First-principles data

Q: What does PBEsol+DMFT at 600 K with a fixed double counting give for TaFeSi [Pnma] (double counting: fixed, kelvin: 600)?
A: The relative DMFT spectral weight of the magnetic ions at the poorer gap edge (taken as 0 for no gap or a gap set by a wide band) is 0.0 %.

Task: estimate the r²SCAN+rVV10 result for high-temperature tetragonal NbO(PO₄).
Answer: formation energy from the elements -2.73 eV/atom

Task: estimate the r²SCAN+rVV10 result for ordered FeSe₁.₅S₀.₅ [Pm].
Answer: formation energy from the elements -0.38 eV/atom

Task: estimate the r²SCAN+rVV10 result for PbMn₂O₃(CO₃) [P1].
Answer: net magnetic moment μ 0.10 μ_B/atom